formula & system & functional & remark & Cl-Hf ICOHP (avg.), added Cl attached to 2 Hf [eV] & mean BO(Cl–Hf) by ICOBI, added Cl bonded to 2 Hf \\
\hline
chlorine-modified amorphous HfO₂ (bare starting surface, 5.0 substitutions/nm², each replacing one O with 2 Cl) & 1.20 nm² cell & r2SCAN+rVV10 & a rebuilt layer, which a real surface needn't reach; from a provisional projection; one patch of a glass that a learned potential made & -3.27 & 0.48 \\